First-principles data

Task: estimate the ωB97M-V/C-PCM//B3LYP-D4 result for the aqueous oxidation of the Si-Si bond of Si(OSiH3)(SiH3)(OH)-SiH3 (a cluster model of silicon with oxygen) by HO2⁻ (stepwise oxidative pathway, 1 M etchant, 3 added explicit waters) (remark: this method missed its lab check).
Answer: overall free-energy barrier ΔG‡ (25 °C, largest climb from the reactants or any earlier minimum) 28.3 kJ/mol and common logarithm of the transition-state theory (TST) rate per bond per second in 1 molar etchant at 25 °C 7.8

Task: estimate the scalar-relativistic MP2 result for a single gas-phase pair of neutral F atoms (vs. Ecm, classical scattering on the repulsive part of V(r), lowest state found) (remark: not checked against measurements).
Answer: σm at 100 eV 1.41 Å²

Task: estimate the r2SCAN ΔSCF on r2SCAN+rVV10 geometries result for an F atom (in C2F3O2; bonded to C; one of 3 alike) of reacted CF3COOH (split into C2F3O2 (on Hf) and H (on O)) on OH-terminated m-HfO2(-111) (terminal OH: 2.3 nm⁻², bridging OH: 2.3 nm⁻²) (surface coverage 0.76 nm⁻²) (remark: its lab check passed, but had no case like this; other products may be lower).
Answer: F 1s BE (vs. E_vac of the adsorbate-free surface, one-point calibration to experiment) 693.55 eV

Task: estimate the DFT (PBEsol) result for In-doped wurtzite Al0.83Sc0.17N with In on 4.17% of cation sites (stress-free, one Al38Sc8In2N48 SQS, homogeneous ferroelectric reversal along the path through the layered-hexagonal nonpolar reference) (remark: not checked against measurements).
Answer: ferroelectric switching barrier 141.9 meV per formula unit, ΔE(reversed − initial), same dopant site occupancy 0.7 meV per formula unit and Ps along c (ΔP/2) 122.7 μC/cm2

Task: estimate the HSE06 ΔSCF on r2SCAN+rVV10 geometries result for a Zr atom (in C6H17N2OZr; bonded to 2 N and O, and to 2 O of the surface) of the adsorbed product of the step O-Zr(NEtMe)3* + H2O → O-Zr(NEtMe)2(OH)* + HNEtMe (earlier: Zr(NEtMe)4 binds at O-H and loses NEtMe as HNEtMe) on ZrO2(-111) (monoclinic, hydroxylated, bridging OH at 4.5 nm⁻²) (surface coverage 0.75 nm⁻²) (remark: its lab check passed, but had no case like this; its calibration, in a metal, may not carry over; the product may have lower forms; less sure for a transition metal in a compound).
Answer: Zr 3d5/2 BE (vs. E_vac of the adsorbate-free surface, one-point calibration to experiment) 185.60 eV

Task: estimate the harmonic transition-state theory on rev-vdW-DF2 result for the elementary step CH2CH* + O* → CH2C* + OH* on Mo(321) (remark: this method missed its lab check on barriers).
Answer: log10 k_fwd (s⁻¹ per site, unit coverages) at 200 °C 1.8, log10 k_fwd (s⁻¹ per site, unit coverages) at 300 °C 3.8, log10 k_fwd (s⁻¹ per site, unit coverages) at 400 °C 5.3 and base-10 logarithm of the per-site reverse rate constant in s⁻¹ at 300 °C and unit coverages 5.8

Q: What does scalar-relativistic ωB97M-V give for an isolated pair of neutral Ti and Rh atoms (lowest electronic state found, classical scattering by the repulsive part of the potential, by centre-of-mass energy) (remark: not checked against measurements)?
A: The σm at 100 eV is 3.63 Å², the σm at 300 eV is 2.36 Å², the σm at 1000 eV is 1.35 Å² and the σm at 3000 eV is 0.693 Å².

Task: estimate the r2SCAN with HSE06 band edges result for arsenic in an interstitial position (As_{i}) in MgO [#225] (remark: a lower state may be missing; an unsure finite-size correction; the host's gap may be too narrow).
Answer: ε(3+/+) − Ev 3.31 eV and Ec − ε(3+/+) 3.23 eV

Task: estimate the harmonic transition-state theory on RPBE//rev-vdW-DF2 result for surface decomposition of AlBrI2* to AlI2* + Br* on the Al termination of Al3Ti(110).
Answer: decadic logarithm of the forward rate coefficient in s⁻¹ at 200 °C 11.7, decadic logarithm of the forward rate coefficient in s⁻¹ at 300 °C 11.8, decadic logarithm of the forward rate coefficient in s⁻¹ at 400 °C 11.9, base-10 logarithm of the per-site reverse rate constant in s⁻¹ at 300 °C and unit coverages 11.1 and log₁₀ of the surface reaction probability per collision from the gas phase at 300 °C 0.0

Task: estimate the r2SCAN+rVV10 result for atomic Cl adsorbed on α-cristobalite SiO2(101) with 4.9 NH2 per nm² (coverage 0.61 per nm²) (remark: not checked against measurements; the surface is metastable, as it has a lower form).
Answer: adsorption energy, defined as E(adsorbate/surface) − E(surface) − E(free adsorbate) -0.95 eV and adsorption energy E_ads, with ½ E(Cl2) as the adsorbate reference 0.36 eV

Task: estimate the r2SCAN meta-GGA result for the (101)[010] symmetric tilt grain boundary in C11b WSi2 (pulled along its normal at 0 K with the lateral lattice held, 24-site bicrystal 3.2 Å across at its narrowest with boundaries 12 Å apart, 450 eV cutoff, strain counted from the clean bicrystal's length).
Answer: distance between the Si-Si neighbours that the load stretches most (at 0% strain) 2.25 Å and maximum void radius under 0% tensile strain, atomic radii not subtracted 2.1 Å

Q: What does r2SCAN meta-GGA give for Ga-doped wurtzite Al0.67Sc0.33N with Ga on 16.7% of cation sites ((0001) thin film under 0% biaxial strain, one quasirandom Al24Sc16Ga8N48 supercell, monodomain state) (remark: not checked against measurements)?
A: The stiffness coefficient C11 is 305 GPa, the stiffness coefficient C12 is 146 GPa, the stiffness coefficient C13 is 128 GPa, the stiffness coefficient C33 is 220 GPa and the stiffness coefficient C44 is 96 GPa.

Task: estimate the a collision-limit estimate on ωB97M(2)//PBE0-D3(BJ) result for the gas-phase reaction VPh4 → VPh3 + Ph (remark: not checked against measurements).
Answer: common logarithm of an upper bound on the high-pressure-limit rate constant in s⁻¹ at 200 °C -12.0, common logarithm of an upper bound on the high-pressure-limit rate constant in s⁻¹ at 300 °C -6.4 and common logarithm of an upper bound on the high-pressure-limit rate constant in s⁻¹ at 400 °C -2.6

Q: What does r2SCAN-D4//rev-vdW-DF2 give for solid Cu2(C10H21N2)2 (C10H21N2 has SMILES CCC(C)N=C(C)[N-]C(C)CC) (molecular crystal, space group C2/c, 2 formula units per primitive cell, an ordered model of a disordered crystal) (remark: the same calculation in rev-vdW-DF2 missed its lab check on differences between like compounds; melting and decomposition are ignored; this method overstates metal-organics' vapor pressures, on average over tenfold; the crystal's structure is less sure, from a coarse mesh; a very soft mode may overstate the entropy and pressure)?
A: The base-10 logarithm of the vapor pressure in Pa at 25 °C is -3.4, the base-10 logarithm of the vapor pressure in Pa at 125 °C is 2.0, the base-10 logarithm of the vapor pressure in Pa at 175 °C is 3.7, the base-10 logarithm of the vapor pressure in Pa at 225 °C is 5.1 and the sublimation point at 1 Torr is 402 K.

Q: What does HSE06-D3(BJ) on r2SCAN+rVV10 geometries give for one CH4 molecule on free-standing graphene with a six-atom hole (one ring) whose 6 rim atoms each carry one H (remark: r2SCAN+rVV10 missed its lab check on the few such cases measured; partly strain, at r2SCAN+rVV10's lattice constant)?
A: The ETS − E_sheet − E_gas for permeation is 2.82 eV and the ΔE‡ for passage through the sheet from the physisorption well is 2.99 eV.

Q: What does harmonic transition-state theory on optB88-vdW//rev-vdW-DF2 give for the reaction HCOOH* → HCO* + OH* on Ir(111) (remark: the same calculation in rev-vdW-DF2 missed its lab check on barriers)?
A: The decadic logarithm of the forward rate coefficient in s⁻¹ at 200 °C is 7.9, the decadic logarithm of the forward rate coefficient in s⁻¹ at 300 °C is 8.5, the decadic logarithm of the forward rate coefficient in s⁻¹ at 400 °C is 9.0, the base-10 logarithm of the per-site reverse rate constant in s⁻¹ at 300 °C and unit coverages is 10.0 and the log₁₀ of the surface reaction probability per collision from the gas phase at 300 °C is -1.8.

Q: What does ωB97X-D3(BJ) give for the precursor complex in the gas-phase ligand metathesis of Ti(CH3)Cl3 with AlH3 giving TiHCl3 and AlH2(CH3) (calculated as a singlet)?
A: The Al–C separation for the bond created by the reaction is 3.90 Å and the aluminum-carbon bond order from Mayer analysis for the bond that the reaction forms is 0.00.

Task: estimate the r2SCAN+rVV10 result for the band of the umbrella of GeH3 bonded to Si (one mode per cell) at the reacting site after the step GeH4(g) → GeH3* + H* (at two neighbouring top atoms (bare Si and bare Si)) on otherwise H-covered Si(111) (1.2 nm² cell) (remark: not checked against measurements; this method's intensities are noisy on Si and Ge, and weak ones by twofold or more; the product may have lower forms).
Answer: IR band intensity per simulation cell (electric field along the surface normal) 98 km/mol

Task: estimate the r2SCAN+rVV10 result for one HF molecule on free-standing monolayer h-BN with a divacancy (dissociated and chemisorbed) (remark: bonds of the sheet break open; one such state, which may not be the lowest).
Answer: maximum displacement of the membrane atoms 0.38 Å and total spin magnetic moment 0.00 μ_B

Q: What does r2SCAN on r2SCAN+rVV10 geometries give for an O atom (bonded to S, and to Ru of the surface) of intact adsorbed MeSO3H on Ru(0001)-p(2×2)-O (θ = 1/4, hcp sites) (surface coverage 0.99 nm⁻²) (remark: at best metastable, as a reacted form is lower)?
A: The ground-state Bader charge of O is -1.34 e, the Bader atomic charge q(O) in the core-hole final state, hole charge counted is -0.78 e and the increase in the adsorbate's Bader electron population with the core hole (an overestimate of the charge transfer) is 0.26.

Task: estimate the transition-state theory on rev-vdW-DF2//r2SCAN+rVV10 result for HfCl4 adsorbed on a full inhibitor layer of acetic acid (bound by AcOH → C2H3O2* + ½ H2; 6.8 per nm²), less one molecule per cell, on clean Co(0001) (simulation cell cross-section 1.47 nm²) (remark: not checked against measurements; the inhibitors move aside, over an unknown barrier; with estimated vibrations).
Answer: Arrhenius parameter Ea of molecular desorption at 250 °C 2.12 eV, log10 of the molecular desorption rate constant in s⁻¹ at 150 °C -7.7, log10 of the molecular desorption rate constant in s⁻¹ at 250 °C -2.9 and log10 of the molecular desorption rate constant in s⁻¹ at 350 °C 0.4

Task: estimate the r2SCAN-D4//ωB97X-D3(BJ) result for the gas-phase ion-pair dissociation e⁻ + WH2Cl → WHCl⁺ + H⁻ + e⁻ (remark: not checked against measurements).
Answer: thermodynamic threshold (T = 0 K) 10.46 eV

Task: estimate the r2SCAN+rVV10 result for a 180° wall with an (110) wall plane in the polar o-phase (Pca2_1) of Hf0.75Zr0.25O2 (a twin that exchanges a and b, by the operation (b,a,-c), cations ordered with one Zr in each 12-atom cell).
Answer: mean Zr bond length inside a domain 2.159 Å, mean Hf bond length inside a domain 2.144 Å, d_mean(Zr) at the domain wall 2.156 Å, d_mean(Hf) at the domain wall 2.151 Å, average Hf bond length at the saddle point of domain-wall motion 2.165 Å and average Zr bond length at the saddle point of domain-wall motion 2.223 Å

Task: estimate the harmonic transition-state theory on optB88-vdW//rev-vdW-DF2 result for SiF2I2(ads) → SiF2I(ads) + I(ads) on Si-terminated IrSi(011) (axes b < a < c) (remark: the same calculation in rev-vdW-DF2 missed its lab check on barriers).
Answer: decadic logarithm of the forward rate coefficient in s⁻¹ at 200 °C 11.2, decadic logarithm of the forward rate coefficient in s⁻¹ at 300 °C 11.5, decadic logarithm of the forward rate coefficient in s⁻¹ at 400 °C 11.8, base-10 logarithm of the per-site reverse rate constant in s⁻¹ at 300 °C and unit coverages -3.8 and log₁₀ of the surface reaction probability per collision from the gas phase at 300 °C -0.1

Task: estimate the HSE06 hybrid DFT result for a boron atom occupying a silicon lattice site (B_{Si}) in 4H-SiC (lowest-energy structure taken separately for each charge) (remark: not checked against measurements).
Answer: relaxation volume for q = -1, EF at the VBM -6.2 Å³, relaxation volume for q = -1, EF at the CBM -6.6 Å³, dE_f/dε_∥ ((001) biaxial strain, tension positive, charge state -1, EF = E_VBM) 199 meV/% and linear coefficient of E_f(ε) for uniaxial stress in the [100] direction, ε > 0 in tension, charge state -1, εF at the VBM 79 meV/%

Task: estimate the r2SCAN meta-GGA result for Al2O3 [#167] (α-Al2O3 structure type, compressed along [10-10] under uniaxial stress conditions).
Answer: length of the most stretched Al–O bond at 0% compressive strain 1.855 Å, length of the most stretched Al–O bond at 0.8% compressive strain 1.858 Å, length of the most stretched Al–O bond at 2% compressive strain 1.862 Å, length of the most stretched Al–O bond at 4% compressive strain 1.868 Å, length of the most stretched Al–O bond at 6% compressive strain 1.873 Å and length of the most stretched Al–O bond at 8% compressive strain 1.879 Å

Task: estimate the ωB97M-V//r2SCAN+rVV10 result for GaCl3 adsorbate on a hydroxylated In2O3(111) surface (bixbyite structure) with a bridging OH coverage of 3.4 per nm² (associative (non-dissociative) adsorption at 0.56 nm⁻²) (remark: not checked against measurements; counts from the monomer, though the vapour can be largely dimers).
Answer: adsorption energy, defined as E(adsorbate/surface) − E(surface) − E(free adsorbate) -2.79 eV

Task: estimate the r2SCAN-D4//PBE0-D3(BJ) result for the gas-phase reaction HfEt4 + H2S → HfEt3(SH) + C2H6 (remark: not checked against measurements).
Answer: reaction enthalpy change, ΔH_rxn (298 K) -155.1 kJ/mol

Task: estimate the ωB97M-V with measured sublimation enthalpies result for the reaction Rh(acac)(CO)2(g) + 19/2 O3(g) → Rh(s) + 3 CO2(g) + 4 CO(g) + 19/2 O2(g) + 7/2 H2O(g) (acac: acetylacetonate) (remark: this method missed its lab check).
Answer: ΔHr at 298 K -36.73 eV

Q: What does ωB97X-D3(BJ) give for an intermediate complex in the ligand exchange ScBr3 + AlH(CH3)2 → ScHBr2 + Al(CH3)2Br in the gas phase (singlet spin state, old bonds retained alongside the new)?
A: The Al–Br separation for the bond created by the reaction is 2.51 Å and the aluminum-bromine bond order from Mayer analysis for the bond that the reaction forms is 0.49.

Q: What does LAK on r2SCAN geometries give for a Zn atom (bonded to 4 O; 3.54 Å from the defect) at an O vacancy (charge 0; the missing O was bonded to 2 In and 2 Zn; nearest metals Zn at 1.7 Å, In at 2.0 Å, Zn at 2.3 Å, In at 2.5 Å and In at 3.2 Å) in amorphous In-Ga-Zn oxide (In:Ga:Zn = 3:1:2) (remark: such values missed their lab check; a learned potential made the glass; it may ionize in a larger cell)?
A: The ⁶⁷Zn quadrupole coupling C_Q (eQV_zz/h) is 21.3 MHz.

Q: What does PBE0-D3(BJ)/SMD//B3LYP-D4 with no outer waters give for the aqueous conversion of [Se(OH)3]⁺ (trigonal pyramidal, singlet) to [Se(OH)3(H2O)]⁺ (seesaw, singlet) (balanced by liquid water) (remark: not checked against measurements)?
A: The standard Gibbs free energy change at 25 °C is 4.6 kJ/mol.